Simulation summary

DFT-r2SCAN run on cadmium-doped GaP (F-43m) with a dopant concentration of 7.7×10²⁰ atoms/cm³ (3.12% of the gallium replaced), periodically repeated neutral dopants, lattice constants fixed at the undoped r2SCAN values, no SOC (remark: the same calculation in HSE06 missed its lab check) finished: optical effective mass of the holes = 0.475 m_e, unscreened plasma energy = 1.50 eV
TASK on r2SCAN geometries run on C-doped AlAs (F-43m, 6.25% of As sites substituted, 1.4×10²¹ cm⁻³), periodically repeated neutral dopants, lattice constants fixed at the undoped r2SCAN values, no SOC (remark: the same calculation in HSE06 missed its lab check) finished: optical effective mass of the holes = 0.577 m_e, unscreened plasma energy = 1.81 eV